DFT (r2SCAN) run on CaPbO2 [C2/c] finished: electronic permittivity = 5.87, lowest optical vibration = 61 cm⁻¹, highest vibration at Γ, with the longitudinal shift = 512 cm⁻¹
DFT (r2SCAN) run on Na2GaAlSi2O8 [P-4] finished: electronic permittivity = 2.39, lowest optical vibration at Γ = 72 cm⁻¹, highest vibration at Γ, with the longitudinal shift = 1069 cm⁻¹, mean frequency of the polar vibrations = 217 cm⁻¹
DFT (r2SCAN) run on RbCdZrF7 [Cmcm] finished: electronic permittivity = 2.25, lowest optical vibration at Γ = -43 cm⁻¹, highest vibration at Γ, with the longitudinal shift = 601 cm⁻¹
DFT (r2SCAN) run on SnGeSe3 [Cmc21] finished: electronic permittivity = 8.33